r²SCAN on HSE06 geometries run on monoclinic HfO2 in P21/c, vacancy of O, charge +1, spin 1/2, on the O site with 3 Hf at a mean 2.08 Å, about C1 symmetry, nucleus: Hf with 6 O at 2.03 to 2.22 Å, with the most spin (remark: hardly checked against measurements for such a metal; the orbital term is left out, and may be large; the isotropic part lacks core polarization) finished: isotropic component of the ¹⁷⁷Hf hyperfine tensor = 146 MHz, dipolar ¹⁷⁷Hf hyperfine coupling constant T (A∥ = a_iso + 2T) = 11.9 MHz
DFT (r2SCAN) run on β-Si3N4, V_Si-Ge_Si associate, defect charge -2, at the N position coordinated by 3 silicon atoms at 1.73 Å finished: Bader charge of one N atom 1.3 Å from the defect center = -1.27 e, Bader charge of one N atom 2.2 Å from the defect center = -2.05 e, Bader charge of one Si atom 2.3 Å from the defect center = 3.09 e, avg. Bader charge (2 N sites, 2.6 Å from defect center) = -2.12 e, Bader charge of one N atom 2.7 Å from the defect center = -1.56 e, avg. Bader charge (2 N sites, 2.9 Å from defect center) = -2.24 e
HSE06 + Boltzmann transport with a constant relaxation time run on intermetallic LaSn in Cmcm, DFT-r2SCAN optimised structure, c0 < a0 < b0 (remark: the same calculation in r2SCAN missed its lab check on Hall coefficients for a constant mean free path; so anisotropic that a polycrystal's value can lie far from the mean) finished: normal Hall coefficient at 295 K (low field along a, negative for n-type conduction) = 1.17 ×10⁻¹⁰ m³/C, initial slope dρ_H/dB of the ordinary Hall resistivity for B ∥ b at 295 K (negative if electron-like) = 11.0 ×10⁻¹⁰ m³/C, ordinary weak-field Hall coefficient at 295 K with the field along the c axis (negative for electron-like carriers) = 6.97 ×10⁻¹⁰ m³/C, ordinary ⟨RH⟩ (295 K, B → 0, orientation average) = 6.38 ×10⁻¹⁰ m³/C
r²SCAN with semicore states run on melt-quenched amorphous InGaZnO4 (quench rate 270 K/ps), O atom (bonded to 1 In and 2 Ga at 1.85 to 2.15 Å), quenched, defect-free, sample ID 1 (remark: such values missed their lab check; a learned potential made the glass) finished: ¹⁷O quadrupole coupling constant (C_Q) = 6.42 MHz
PBEsol on r²SCAN+rVV10 geometries run on bulk Al0.75Y0.25N in the wurtzite structure, ordered alloy with zigzag chains of the rarer cation, stress-free (remark: not checked against measurements) finished: optical permittivity normal to (0001) = 5.39
r²SCAN+rVV10 run on bare silicon (001) wafer surface, 2×1 reconstructed, reaction Ge (second layer) + Si (top layer) → Ge (top layer) + Si (second layer) (direct exchange between the top two layers; the two bonded atoms swap places directly, with no adatom or vacancy to help), 2.36 nm² surface cell (remark: not checked against measurements; a bare dimer is flat rather than buckled in some state) finished: ΔE_rxn = -0.15 eV, ΔEr to the product at the lowest-energy site found = -0.33 eV
ωB97M-V/SMD//B3LYP-D4 run on first transition state in the aqueous cleavage of the Si-N bond of Si(OSiH3)2(OH)-NHSiH3 (a cluster model of silicon oxynitride) by water, 3 further explicit waters, in pure water, associative path; at this point: Si-O forms finished: Wiberg bond order (WBO) of the silicon–nitrogen bond to the leaving group = 0.75, IAO partial charge of the central Si = 1.84 e, IAO partial charge of the leaving nitrogen atom = -1.17 e, Wiberg bond order of the Si–O bond being formed = 0.23
DFT (r2SCAN) run on amorphous Ga2O3, O atom (bonded to 4 Ga; 2.67 Å from the defect) at an O vacancy holding one H (charge +1; as H on metal; the missing O was bonded to 3 Ga; nearest metals Ga at 1.7 Å, Ga at 2.0 Å, Ga at 2.0 Å, Ga at 2.9 Å and Ga at 3.1 Å) (remark: such values missed their lab check; a learned potential made the glass) finished: ¹⁷O quadrupole coupling constant (C_Q) = 3.67 MHz, quadrupolar asymmetry parameter ηQ = 0.17
optB88-vdW//rev-vdW-DF2 run on step Al(N(CH3)2)* → Al* + N(CH3)2* on the (111) face of Al3Sc, Al/Sc-terminated (remark: this method puts whole depositions too far uphill) finished: reaction energy E_rxn, non-interacting separate adsorbates = -0.01 eV
transition-state theory with Eckart tunneling on ωB97M-V//ωB97X-D3(BJ) run on the gas-phase addition Ta((CH3)3CN)(N(CH3)2)3 + NH3 → Ta((CH3)3CNH)(N(CH3)2)3(NH2) (remark: not checked against measurements; may be far slower at low pressure) finished: log10 rate constant (cm3 molecule-1 s-1, 100 °C, high-P limit) = -20.9, log10 rate constant (cm3 molecule-1 s-1, 200 °C, high-P limit) = -19.5, log10 rate constant (cm3 molecule-1 s-1, 300 °C, high-P limit) = -18.5, log10 rate constant (cm3 molecule-1 s-1, 400 °C, high-P limit) = -17.7
PBEsol on HSE06 geometries run on bixbyite In2O3, H_i-N_O associate, charge +1, spin 1/2, about C1 symmetry, nucleus: In with 5 O at 2.09 to 2.20 Å and 1 N at 2.55 Å, 2.55 Å from the atom with the most spin (remark: this charge is never the stable one; the isotropic part lacks core polarization) finished: isotropic hyperfine coupling constant a_iso for ¹¹⁵In = -148 MHz, anisotropic ¹¹⁵In hyperfine interaction constant b (A∥ = a + 2b) = 9.67 MHz
rev-vdW-DF2 run on CH3CH2CH2CH3* → CH3CH2CH2CH2* + H* on the Si-terminated (10-11) surface of hexagonal MoSi2 (remark: not checked against measurements) finished: reaction energy E_rxn, non-interacting separate adsorbates = -0.29 eV